According to HSE06 hybrid DFT, ordered Cd0.5Hg0.5S0.5Te0.5(11-20) [P3m1, No. 156] (thickness t = 6.6 Å) has an electron affinity χ of 3.90 eV.
At the DFT (PBEsol) level, TiCo2Al [P4/mmm] shows a cell length a of 2.931 Å, a c lattice constant of 5.609 Å, a D_calc of 6.641 g/cm^3, an average nearest-neighbor distance of 2.500 Å and a shortest interatomic distance d_min of 2.498 Å.
At the DFT (PBE) level, the (001) surface of simple cubic Ge [Pm-3m] (16.3 Å film) shows a specific surface energy of 0.37 J/m^2. As measured, Ge (Fd-3m) has a surface energy of 1.06 J/m² ({111} implied).
According to DFT (PBE), ScZr3Si4(100) [Imm2, No. 44] (thickness t = 9.5 Å) has a work function of 3.93 eV.
At the r2SCAN meta-GGA level, wurtzite aluminium nitride(10-10) [P6_3mc, No. 186] (thickness t = 8.1 Å) shows an average nearest-neighbor distance of 1.817 Å, a slab thickness d between the centres of the outermost atoms of 6.168 Å and a shortest interatomic distance d_min of 1.760 Å.
At the PBE+D3(BJ) level, a neutral vacant Se site (site 1 of 2) in ordered In0.25Ga0.75Se0.5S0.5 [P3m1, No. 156] (supercell of 32 atoms) shows an average outward breathing displacement of the defect's nearest neighbours of -0.205 Å and a maximum host-atom displacement of 0.211 Å.
According to DFT (PBEsol), Mn2CoNiP2(100) [Pmn2_1, No. 31] (thickness t = 5.1 Å) has a net spin moment of 1.01 Bohr magnetons per atom.
According to r2SCAN meta-GGA, Br at the Cl position in Cu3TeS3Cl [R3m, No. 160] (1 in every 4 substituted) has a ΔE_sub of 0.41 eV.